Simulation summary

| crystal | space group | system | theory | remark | result | observed |
|---|---|---|---|---|---|---|
| ZnSnS₂ | Pnma | - | DFT (r2SCAN) | without LO-TO splitting | highest zone-center phonon frequency 343 cm-1 | - |
| Li₃Pd₂ | R3̄m | - | r2SCAN with the coupling to phonons | - | Sommerfeld coefficient γ in r2SCAN 3.48 mJ/(mol K²) | - |
| NaCuIn2S4 | I-42m | - | DFT (r2SCAN) | - | density 3.89 g/cm³; energy above competing phases 53 meV/atom | - |
| ZrCrB4 | Cmmm | wavelength: 633, thickness: 10 | DFT (r2SCAN) | - | least plasma energy over polarisations 2.62 eV; reflectance at 633 nm 53 %; plasmonic quality −ε1/ε2 at 633 nm 0.00; lightness L* 76; redness a* 2; yellowness b* 3 | - |
| Zr2SiSb3 | P21/m | - | DFT (PBEsol) | - | density 7.34 g/cm³; states at Fermi level 0.28 per eV per atom | - |
| SrAlGeH | P3m1 | - | hybrid DFT (HSE06) | - | calculated least direct gap 1.79 eV | - |
| KNaV₂O₆ | C2/c | - | r2SCAN, of the electrons alone, at long wavelengths | - | refractive index 1.759; birefringence 0.178 | - |
| LiPt₂Be | Fm3̄m | - | phonons alone in r2SCAN, at 300 K | - | mean free path of electrons at 300 K in r2SCAN 38.5 nm | - |
| Zn₂GeO₄ | Pbam | - | DFT (r2SCAN) | - | density 6.20 g/cm³; energy above competing phases 79 meV/atom; cohesive energy 4.26 eV/atom | Zn2GeO4 (hexagonal, R-3): density 4.82 g/cm³ |
| defect stannite HgIn₂Te₄ | - | - | hybrid DFT (HSE06) | - | calculated band gap 1.20 eV | band gap 0.9 eV (defect stannite, single crystal, 300 K, direct, E perpendicular to c, electroreflectance) |
| Li2Te | P-43m | - | DFT (r2SCAN) | - | density 3.56 g/cm³; energy above competing phases 82 meV/atom; cohesive energy 2.92 eV/atom | Li2Te (Fm-3m): cohesive energy 2.97 eV per atom (heats of formation); Li2Te (fluorite, Fm-3m): density 3.39 g/cm³ (X-ray) |
| Ge₂Br | P3̄m1 | - | HSE06 with spin-orbit coupling | - | excess of the least direct gap over the band gap by HSE06 with spin-orbit coupling 0.00 eV; narrowing of HSE06's band gap by spin-orbit coupling 0.13 eV | - |